At the r²SCAN+rVV10 level, the ligand transfer F* + Ga(CH3)3 → CH3* + GaF(CH3)2, which hands CH3 to a top Hf atom (originally bonded to 5 F and 1 O) on amorphous HfO₂ film surface carrying 6.7 fluorine atoms per nm² (lateral cell area of 1.19 nm²) (remark: one patch of a glass that a learned potential made; the surface is metastable, as it has a lower form) shows a d_C-Hf (new bond, product) of 2.19 Å.